DFT results

[r2SCAN+U] Gd3CuO6 (P-1, no. 2): frequency ω of the phonon with the highest infrared intensity = 319 1/cm, integrated molar absorption coefficient of the strongest IR line = 1399 km/mol per formula unit, ΣI_IR/V (all modes) = 54.81 km/mol per Å³, fraction of the total IR intensity in the strongest line = 19 %, maximum zone-center phonon frequency without the nonanalytic correction = 639 1/cm
[r²SCAN] Ti4ZnN2 (P63/mmc): ρ = 5.30 g cm⁻³, cohesive energy of the solid = 5.51 eV atom⁻¹, density of states at the Fermi energy = 0.867 per eV per atom
[r²SCAN] elemental tantalum(1 0 0) (Im-3m, no. 229): surface energy = 2.67 J/m2; vs experiment: Ta (bcc, Im-3m): mean surface energy = 2.9 J/m² (best value, extrapolated to 0 K)
[DD-r2SCANH with spin-orbit coupling] Li2Sr2Si5O13 (P-1, no. 2): calculated VBM–CBM gap = 8.71 eV
[r2SCAN+U] scheelite-type lithium gadolinium double molybdate(1 2 3) (I-4, no. 82) (remark: perhaps lowered by a distortion): surface energy = 0.65 J/m2
[G0W0 with spin-orbit coupling] AgAl3Sb2Te2 (P-4m2, no. 115): calculated VBM–CBM gap = 1.64 eV
[HSE] Ag2ZnSnS4 (I-42m): electron Fermi-surface complexity factor calculated with the HSE06 hybrid functional = 0.9, effective mass m* of electrons along the axis of smallest mass from the HSE06 hybrid functional = 0.18 mₑ, HSE06 conduction-band effective mass in the heavy-mass direction = 0.23 mₑ, min[E_CB2(k) − E_CB1(k)] for k near the CBM (HSE06) = 2.1 eV, assured electron complexity factor (HSE06) = 0.9, assured electron density-of-states effective mass (HSE06) = 0.19 mₑ
[phonons alone in r2SCAN, at 300 K] YMgAg (P-62m, no. 189): electron mean free path λ at 300 K (r2SCAN, with any SOC correction) = 5.2 nm, ρph(300 K) from r2SCAN with any SOC correction = 34.20 μΩ·cm
[a photodiode's simulation (drift-diffusion, with HSE06's gap and carriers and r2SCAN+rVV10's spectrum)] K4Au6S5 (P-62c, no. 190) (remark: for evenly absorbed light, since the calculation absorbs none): photodiode cut-off frequency = 0.279 GHz, J_sat = 34.4 A/cm²
[derived from AMSET without the carriers' screening of phonons (r2SCAN's bands fitted to HSE06's, with spin-orbit coupling), and from the phonons' Boltzmann equation (r2SCAN)] ScAlCO (P63mc): peak n-type ZT at 900 K with the lattice thermal conductivity scaled from 300 K = 0.22
[r2SCAN+rVV10] MgZnSn2As4(2 1 1) (I-4, no. 82): surface energy = 0.81 J/m2
[r2SCAN, with independent particles] PrPdSn (Pnma): film extinction coefficient at 193 nm = 1.88, optical constant n of the film at a wavelength of 193 nm = 1.47, thickness for OD 3 at 193 nm = 58 nm
[r2SCAN+rVV10] K2Ga3 (I4/mmm, no. 139): compression modulus = 28 GPa
[r²SCAN] V6Mo5Fe (Immm), (121) surface: surface energy = 3.05 J/m2
[r²SCAN] Zn3BeS4 (I-42m), temperature: 300, grain: 20: lattice contribution to the c-axis thermal conductivity at 300 K from Boltzmann transport theory at the r2SCAN level = 19.66 W m⁻¹ K⁻¹
[r²SCAN] Ca2AuIn (P4/mmm, no. 123): atomic volume = 25.9 Å³/atom